beta-Si3N4 (space group P6_3/m, No. 176), N(i) center, N↑ − N↓ equivalent to 1 μB at q = -2 and 0 μB at q = -3, higher-lying local minimum at q = -3 by HSE06 (remark: one charge is never the lowest (negative U)) -> total mass-weighted distortion ΔQ (-2/-3) 1.58 amu^½ Å, maximum ionic displacement between the -2 and -3 charge states 0.23 angstrom
monoclinic HfO2 (space group P2_1/c, No. 14), N(i) center, M_tot = 1 μ_B at q = -2, M_tot = 0 μ_B at q = -3 by r2SCAN (remark: one charge is never the lowest (negative U); the same atoms are lower as another defect) -> total mass-weighted distortion ΔQ (-2/-3) 7.42 amu^½ Å, maximum ionic displacement between the -2 and -3 charge states 0.46 angstrom